Calculated properties

Crystal, Symmetry, Functional, Result
cubic Ga4La3Ru4, "I-43m, no. 217", r²SCAN, imaginary part of the interband dielectric function at 0.5 eV 75; imaginary part of the interband dielectric function at 0.75 eV 65; imaginary part of the interband dielectric function at 1 eV 41; imaginary part of the interband dielectric function at 1.25 eV 27; imaginary part of the interband dielectric function at 1.5 eV 22; imaginary part of the interband dielectric function at 2 eV 15
orthorhombic CuHf4Ni3, "Pmm2, no. 25", r²SCAN, imaginary part of the interband dielectric function at 0.5 eV 70; imaginary part of the interband dielectric function at 0.75 eV 54; imaginary part of the interband dielectric function at 1 eV 42; imaginary part of the interband dielectric function at 1.25 eV 34; imaginary part of the interband dielectric function at 1.5 eV 26; imaginary part of the interband dielectric function at 2 eV 18
monoclinic Al2Pd8S, "C2/m, no. 12", r²SCAN, imaginary part of the interband dielectric function at 0.5 eV 66; imaginary part of the interband dielectric function at 0.75 eV 41; imaginary part of the interband dielectric function at 1 eV 30; imaginary part of the interband dielectric function at 1.25 eV 25; imaginary part of the interband dielectric function at 1.5 eV 22; imaginary part of the interband dielectric function at 2 eV 19
orthorhombic Al3Ni2Y, "Cmcm, no. 63", r²SCAN, imaginary part of the interband dielectric function at 3 eV 14; imaginary part of the interband dielectric function at 5 eV 9.7
orthorhombic BiIn6Mg5, "Immm, no. 71", r²SCAN, imaginary part of the interband dielectric function at 0.5 eV 196; imaginary part of the interband dielectric function at 0.75 eV 98; imaginary part of the interband dielectric function at 1 eV 70; imaginary part of the interband dielectric function at 1.25 eV 61; imaginary part of the interband dielectric function at 1.5 eV 39; imaginary part of the interband dielectric function at 2 eV 19
Ag8As, I4/mmm, r²SCAN, imaginary part of the interband dielectric function at 0.5 eV 76; imaginary part of the interband dielectric function at 0.75 eV 65; imaginary part of the interband dielectric function at 1 eV 64; imaginary part of the interband dielectric function at 1.25 eV 47; imaginary part of the interband dielectric function at 1.5 eV 26; imaginary part of the interband dielectric function at 2 eV 13
orthorhombic As2Hf2STe, "Imm2, no. 44", r²SCAN, imaginary part of the interband dielectric function at 3 eV 11; imaginary part of the interband dielectric function at 5 eV 11
monoclinic NiPt3, "C2/m, no. 12", r²SCAN, imaginary part of the interband dielectric function at 0.5 eV 121; imaginary part of the interband dielectric function at 0.75 eV 97; imaginary part of the interband dielectric function at 1 eV 61; imaginary part of the interband dielectric function at 1.25 eV 42; imaginary part of the interband dielectric function at 1.5 eV 33; imaginary part of the interband dielectric function at 2 eV 24